First-principles data

| compound | system | method | remark | reaction energy (from the free gas and the empty glass, negative if favourable) [eV] |
|---|---|---|---|---|
| fluorosilicate glass (SiOF) with 7 atomic percent fluorine (model composition Si₃₆F₈O₆₈) | reaction Si-O + HF → Si-F + H-O of one molecule with one Si-O bond, one bond chosen as representative, 1.62 Å long, coordination 4 O at the attacked Si and 2 Si at the leaving O, angle at that O 150° | PBE0-D3(BJ) on r2SCAN+rVV10 geometries | the same calculation in r2SCAN+rVV10 missed its lab check on reaction energies; the glass is a bond-switching model | 0.02 |